DFT results

CsAuI₂Br₂ (P2₁/c) by r2SCAN+rVV10 → energy separation between the two highest valence bands 0.00 eV
LiEuP₄O₁₂ (C2/c), 151Eu Mössbauer spectrum by r²SCAN → Eu isomer shift relative to EuF₃ 1.4 mm/s